Computed values

crystal; system; method; remark; elastic constant C44 [GPa]; elastic constant C55 [GPa]; elastic constant C66 [GPa]
Pca2₁ Hf₀.₅Zr₀.₅O₂ with 9.38% Mn on cation sites, compensated by vacancies on 4.69% of O sites; stress-free, one quasi-random Zr15Hf14Mn3O61 cell, single domain, axis 1 the long one and 3 along the polarization as counted from fluorite; r2SCAN+rVV10; not checked against measurements; 68; 65; 90
polar orthorhombic ZrO₂ (space group Pca2_1) with 6.25% of the cations replaced by Ba and 6.25% by W; stress-free, one quasi-random Zr28Ba2W2O64 cell, single domain, axis 1 the long one and 3 along the polarization as counted from fluorite; r2SCAN+rVV10; not checked against measurements; 63; 57; 85
HfO₂:Si (Pca2₁, Si on 6.25% of cation sites); (001) film at -1% biaxial strain, one quasi-random Hf30Si2O64 cell, single domain, axis 1 the long one and 3 along the polarization as counted from fluorite; DFT (LDA); not checked against measurements; 91; 75; 126
HfO₂:Ce (Pca2₁, Ce on 6.25% of cation sites); (001) film at -2% biaxial strain, one quasi-random Hf30Ce2O64 cell, single domain, axis 1 the long one and 3 along the polarization as counted from fluorite; DFT (LDA); not checked against measurements; 96; 104; 151